Calculated properties

β-Si3N4 (P63/m), Re on Si's site, charge +1, spin 1, about Cs symmetry, nucleus: Re with 4 N at 1.85 to 1.94 Å, part of the defect and with the most spin; HSE06 (remark: transition-metal guests' couplings missed their lab check; the orbital term is left out, and may be large); axial ¹⁸⁷Re hyperfine coupling b (A∥ = a + 2b): 72.1 MHz